First-principles data

At the DFT-r2SCAN level, magnesium zinc oxide (Mg2Zn3O5) (No. 8) (-2.4% equibiaxial strain in (001)) shows a ΔE vs. the undeformed cell of 6.670 meV atom⁻¹ and a mean in-plane normal stress in the tension-positive convention of -3.745 GPa.
According to DFT-PBEsol, Ge2SeTe (No. 8) (uniaxial strain ∥ [010]: -0.75%) has a ΔE vs. the undeformed cell of 0.396 meV atom⁻¹ and a uniaxial normal stress (compression negative) of -0.623 GPa.
According to DFT-PBE, gallium aluminum arsenide (Ga3AlAs4) (No. 25) (+2% equibiaxial strain in (100), other strain components zero) has a ΔE vs. the undeformed cell of 8.896 meV atom⁻¹ and a mean in-plane normal stress in the tension-positive convention of 2.871 GPa.
At the GFN1-xTB (tight binding) level, gallium aluminum phosphide (Ga5AlP6) (No. 156) (-0.5% equibiaxial strain in (0001)) shows a ΔE vs. the undeformed cell of 0.558 meV atom⁻¹ and a mean in-plane normal stress in the tension-positive convention of -0.803 GPa.
At the DFT-PBE level, cesium tantalum niobium oxide (Cs2TaNbO6) (No. 25) (-3.6% equibiaxial strain in (001)) shows a ΔE vs. the undeformed cell of 29.14 meV atom⁻¹ and a mean in-plane normal stress in the tension-positive convention of -6.952 GPa.
At the SevenNet-0+D3(BJ) (machine-learned potential) level, In2Ga5N7 (I-4m2) (+1.6% biaxial strain in the (001) plane) shows a ΔE vs. the undeformed cell of 3.589 meV atom⁻¹ and a mean in-plane normal stress in the tension-positive convention of 2.814 GPa.
At the PBE+D3(BJ) level, indium telluride (InTe) (No. 160) (+2.4% equibiaxial strain in (0001), other strain components zero) (remark: doubtful) shows a ΔE vs. the undeformed cell of 7.166 meV atom⁻¹.
According to MACE-MPA-0 (machine-learned potential), Cd3In2O8Si (No. 8) (-2% equibiaxial strain in (100)) has a ΔE vs. the undeformed cell of 8.003 meV atom⁻¹ and a mean in-plane normal stress in the tension-positive convention of -3.574 GPa.
At the SevenNet-0 (machine-learned potential) level, magnesium zinc oxide (MgZnO2) (No. 8) (uniaxial strain ∥ [001]: +1.5%) shows a ΔE vs. the undeformed cell of 1.000 meV atom⁻¹ and a uniaxial normal stress (compression negative) of 1.750 GPa.
According to DFT-r2SCAN, 2H-Ge (+0.75% equibiaxial strain in (0001)) has a ΔE vs. the undeformed cell of 1.453 meV atom⁻¹ and a mean in-plane normal stress in the tension-positive convention of 1.292 GPa.
According to PET-OMat-S+D3(BJ) (machine-learned potential), In8S2Se3Te3 (No. 156) (uniaxial strain ∥ [1-100]: +2.4%) has a ΔE vs. the undeformed cell of 2.589 meV atom⁻¹ and a uniaxial normal stress (compression negative) of 1.123 GPa.
According to DFT-PBEsol, Bi2ClO4Y (No. 123) (+1.5% equibiaxial strain in (110)) has a ΔE vs. the undeformed cell of 3.467 meV atom⁻¹ and a mean in-plane normal stress in the tension-positive convention of 2.465 GPa.
According to DFT (LDA), Pb2Se3Sn4Te3 (No. 10) (-3.6% equibiaxial strain in (001)) has a ΔE vs. the undeformed cell of 18.06 meV atom⁻¹ and a mean in-plane normal stress in the tension-positive convention of -2.570 GPa.
According to DFT-PBE, In3PAs2 (P3m1) (+3% biaxial strain in the (0001) plane) has a ΔE vs. the undeformed cell of 15.63 meV atom⁻¹ and a mean in-plane normal stress in the tension-positive convention of 3.009 GPa.
According to SevenNet-l3i5 (machine-learned potential), GeO8Si2Sn (No. 44) (-2% equibiaxial strain in (001)) has a ΔE vs. the undeformed cell of 7.526 meV atom⁻¹ and a mean in-plane normal stress in the tension-positive convention of -6.400 GPa.
According to MACE-MPA-0 (machine-learned potential), Co2Ni5Al7 (P2/m) (-1.2% biaxial strain in the (010) plane) has a ΔE vs. the undeformed cell of 2.028 meV atom⁻¹ and a mean in-plane normal stress in the tension-positive convention of -2.218 GPa.